DFT results

[HSE06] 2H-GaS, sulfur vacancy (V_S) (remark: further charges may be stable): (0/−1) defect level above the top of the valence band = 1.81 eV, (0/−1) defect level below the bottom of the conduction band = 0.52 eV, (−1/−2) defect level above the top of the valence band = 2.27 eV, (−1/−2) defect level below the bottom of the conduction band = 0.06 eV
[r2SCAN with HSE06 band edges] Sr2NF (Fd-3m), interstitial Sr, in the growth that favours it most (remark: further charges may be stable): defect formation energy at mid-gap = 4.71 eV
[HSE06] InGaZnO4 (P2/m), Si on Ga's site next to interstitial H, an ordered alloy: binding energy of the complex ((Si_Ga-H_i)^{+2} from Si_Ga^{+1} + H_i^{+1}, positive if bound) = -0.14 eV
[r2SCAN with HSE06 band edges] CdZn4Se5 (I-4m2, tetragonal), hydrogen interstitial (H_i): (+1/−1) defect level above the top of the valence band = 1.62 eV, (+1/−1) defect level below the bottom of the conduction band = 0.50 eV
[r2SCAN] cubic LaCuO3, neutral copper vacancy (V_Cu), Cu-rich (remark: Another defect let the crystal relax to a form that is 16 meV per atom lower, so the crystal is unstable at 0 K, and these numbers are for the undistorted form): formation energy before geometry optimization = 4.67 eV
[r2SCAN with HSE06 band edges] CaCu2O4 (I4_1/a, tetragonal), fluorine atom occupying an oxygen lattice site (F_O): unpaired-spin count for q = +1 = 0.00, unpaired-spin count for q = 0 = 1, unpaired-spin count for q = -1 = 2
[r2SCAN] BaPtCd2 (Cmcm, orthorhombic), (010) facet, top layer Ba, then 2 Cd: Ba surface-atom displacement along the outward normal, referenced to the slab center = -0.08 Å
[r2SCAN with HSE06 band edges] cubic BaSnO3 (Pm-3m, cubic), tin vacancy (V_Sn): 0–0 transition energy for hole capture starting from charge state 0 = 1.32 eV, Franck-Condon shift d_FC for capture of a hole by a center of charge 0 = 0.80 eV, mean energy of the phonons coupled to hole capture by a centre of charge 0 = 20 meV, lower bound on the HR factor for hole capture at charge 0 = 39.8, classical barrier height E_b for nonradiative h⁺ capture at q = 0 = 0.08 eV, photoluminescence peak energy for radiative recombination of a valence-band hole with the defect in charge state 0 = 0.52 eV
[r2SCAN] LaZnB5O10 (P21/c), (10-1) surface, ending in O over B (out of BO2), 2 O (out of BO2) and O: occupied surface-state level above the bulk VBM = 0.89 eV, bulk CBM minus lowest unoccupied surface-state energy = 0.33 eV, mean tensile surface stress (τ_11 + τ_22)/2 = 0.9 N/m
[r2SCAN] SrMg3Si3 (Cmcm, orthorhombic), (041) facet, top layer Sr, then Mg: Sr surface-atom displacement along the outward normal, referenced to the slab center = -0.29 Å
[r2SCAN with HSE06 band edges] Sr2TiO(PO4)2 (Cc, monoclinic), titanium antisite on the strontium site (Ti_Sr), site 4a at 0 0.38 0.5 (remark: further charges may be stable): 0–0 transition energy for hole capture starting from charge state +1 = 2.61 eV, Franck-Condon shift d_FC for capture of a hole by a center of charge +1 = 1.13 eV, mean energy of the phonons coupled to hole capture by a centre of charge +1 = 76 meV, lower bound on the HR factor for hole capture at charge +1 = 14.8, classical barrier height E_b for nonradiative h⁺ capture at q = +1 = 0.48 eV, photoluminescence peak energy for radiative recombination of a valence-band hole with the defect in charge state +1 = 1.47 eV
[r2SCAN] AlTi3N4 (Pm-3m, cubic), (100) facet, top layer AlTiN2, then Ti2N2 and, on the other side, top layer Ti2N2, then AlTiN2: averaged surface energy E_surf = 1.39 J m-2, mean direction-averaged surface stress (tensile positive) = 4.3 N/m
[HSE06] wolframite-type GaTaO4, hydrogen interstitial (H_i) (remark: further charges may be stable): 0–0 transition energy for hole capture starting from charge state 0 = 4.84 eV, Franck-Condon shift d_FC for capture of a hole by a center of charge 0 = 1.15 eV, mean energy of the phonons coupled to hole capture by a centre of charge 0 = 70 meV, lower bound on the HR factor for hole capture at charge 0 = 16.4, classical barrier height E_b for nonradiative h⁺ capture at q = 0 = 2.96 eV, photoluminescence peak energy for radiative recombination of a valence-band hole with the defect in charge state 0 = 3.69 eV
[r2SCAN] low quartz (SiO2), lithium-carbon pair (Li_i–C_O) (remark: C_O–Li_i(+1) is lower with its parts further apart): (+1/0) defect level above the top of the valence band = 2.35 eV
[r2SCAN] τ-MnAl, (100) facet, top layer a half layer of Mn, then Al: Mn surface-atom displacement along the outward normal, referenced to the slab center = -0.07 Å
[HSE06] Bi6GeSe10 (R-3m, rhombohedral), (0001) facet, top layer Se, then Bi, Se, Bi, Se, Se, Bi, Se and Ge, from the bulk band edges: ionization energy = 5.80 eV